Computed values

crystal & case & method & calculated min. direct gap [eV] & experiment \\
\hline
NaCl-type strontium selenide & +1.5% uniaxial strain along [001], other dimensions held & HSE06 & 3.685 & unstrained SrSe (NaCl type, Fm-3m): smallest direct gap 4.47 eV (single crystal, 2 K, direct gap at X point) \\